First-principles data

AlInSe2 (No. 8), Zn_Al defect (site 3 of 3), 11.1% Zn-doped; r²SCAN+D4; total spin magnetic moment of the cell 1 Bohr magnetons; maximum spin magnetic moment on a single atom 0.079 Bohr magnetons
O5Ta2 (No. 65), N_O defect (site 3 of 3), 20% N-doped; PBE; total spin magnetic moment of the cell 1 Bohr magnetons
AlO3Y (No. 155), N_O defect (next to 2 Al and 2 Y), 16.7% N-doped; WC; total spin magnetic moment of the cell 1 Bohr magnetons; maximum spin magnetic moment on a single atom 0.528 Bohr magnetons
baddeleyite-type TiO2 (P21/c), Nb substituting for Ti, 25% Nb; PBEsol (remark: doubtful: the moment doesn't fit the electron count, so bands are partly filled on this k-mesh); total spin magnetic moment of the cell 0.707 Bohr magnetons; maximum spin magnetic moment on a single atom 0.137 Bohr magnetons
Bi2ClLaO4 (No. 123), neutral Cl_i defect, 32 atoms per supercell; PBEsol+D3(BJ) (remark: doubtful); total spin magnetic moment of the cell 0.001 Bohr magnetons; maximum spin magnetic moment on a single atom 0.000 Bohr magnetons
HfS2Se2Zr (No. 156), Br_Se defect (next to 3 Hf), 1 out of 8; HSEsol (remark: doubtful); total spin magnetic moment of the cell 0.499 Bohr magnetons; maximum spin magnetic moment on a single atom 0.057 Bohr magnetons
Si (C2/m), neutral Si vacancy (site 4 of 4), 48-atom cell; HSE06 (remark: doubtful); total spin magnetic moment of the cell 0.020 Bohr magnetons
N5Sc4Y (No. 12), neutral Vac_Sc defect (site 1 of 2), 30 atoms per supercell; PBEsol (remark: doubtful: the moment doesn't fit the electron count, so bands are partly filled on this k-mesh); total spin magnetic moment of the cell 1.143 Bohr magnetons; maximum spin magnetic moment on a single atom 0.178 Bohr magnetons
Ba2SrTi3O9 (P4mm), Ga substituting for Ti (site 3 of 3), 1 in 6; PBE (remark: doubtful: the moment doesn't fit the electron count, so bands are partly filled on this k-mesh); total spin magnetic moment of the cell 0.517 Bohr magnetons; maximum spin magnetic moment on a single atom 0.063 Bohr magnetons
Ge2HfO8Zr (No. 82), neutral Vac_Ge defect (site 1 of 2), 24 atoms per supercell; BLYP; total spin magnetic moment of the cell 3.999 Bohr magnetons; maximum spin magnetic moment on a single atom 0.592 Bohr magnetons
Ga2SSe (No. 160), Cl_S defect (site 1 of 2), 1 out of 8; HSE06 (remark: doubtful); total spin magnetic moment of the cell 0.500 Bohr magnetons; maximum spin magnetic moment on a single atom 0.041 Bohr magnetons
S3SeSnTi (No. 156), Br_Se defect, 1 out of 4; LDA (remark: doubtful); total spin magnetic moment of the cell 0.001 Bohr magnetons; maximum spin magnetic moment on a single atom 0.000 Bohr magnetons
matlockite (ClFPb) (No. 129), Se_Cl defect, 1 out of 8; LDA; total spin magnetic moment of the cell 1 Bohr magnetons; maximum spin magnetic moment on a single atom 0.806 Bohr magnetons
orthorhombic GaLiSe2, I_Se defect (site 1 of 2), 1 out of 16; LDA; total spin magnetic moment of the cell 0.920 Bohr magnetons; maximum spin magnetic moment on a single atom 0.200 Bohr magnetons
HfGe2SiO8 (P2), neutral Ge vacancy (site 1 of 2), 24-atom cell; r²SCAN+rVV10; total spin magnetic moment of the cell 4 Bohr magnetons; maximum spin magnetic moment on a single atom 0.615 Bohr magnetons
phenacite-type Ge3N4, neutral Ge_i defect, 42 atoms per supercell; r²SCAN (remark: doubtful); total spin magnetic moment of the cell 0.111 Bohr magnetons; maximum spin magnetic moment on a single atom 0.037 Bohr magnetons
GaF3 (R-3c), S substituting for F, 4.17% S; PBEsol; total spin magnetic moment of the cell 1 Bohr magnetons; maximum spin magnetic moment on a single atom 0.476 Bohr magnetons
scheelite GeHfO4, Bi_Ge defect, 1 out of 4; AM05 (remark: doubtful: the moment doesn't fit the electron count, so bands are partly filled on this k-mesh); total spin magnetic moment of the cell 0.780 Bohr magnetons; maximum spin magnetic moment on a single atom 0.129 Bohr magnetons
Cs2I6Sn double perovskite, neutral Sn_i defect, 36 atoms per supercell; PBE (remark: doubtful); total spin magnetic moment of the cell 0.489 Bohr magnetons; maximum spin magnetic moment on a single atom 0.065 Bohr magnetons
Ga2InO6Sc (No. 146), N_O defect (site 2 of 2), 8.33% N-doped; PBEsol; total spin magnetic moment of the cell 0.998 Bohr magnetons; maximum spin magnetic moment on a single atom 0.510 Bohr magnetons
4H-CSi, N_C defect (site 2 of 2), 1 out of 16; HSE03 (remark: doubtful); total spin magnetic moment of the cell 0.500 Bohr magnetons; maximum spin magnetic moment on a single atom 0.007 Bohr magnetons
Al5As3GaP3 (No. 156), neutral P_i defect, 48 atoms per supercell; LDA (remark: doubtful: the moment doesn't fit the electron count, so bands are partly filled on this k-mesh); total spin magnetic moment of the cell 0.873 Bohr magnetons; maximum spin magnetic moment on a single atom 0.110 Bohr magnetons
F2Mg (No. 152), O_F defect, 16.7% O-doped; r²SCAN; total spin magnetic moment of the cell 1 Bohr magnetons; maximum spin magnetic moment on a single atom 0.748 Bohr magnetons
rhombohedral Cl3Cr, neutral Vac_Cr defect, 32 atoms per supercell; LDA (remark: doubtful); total spin magnetic moment of the cell 0.374 Bohr magnetons; maximum spin magnetic moment on a single atom 2.731 Bohr magnetons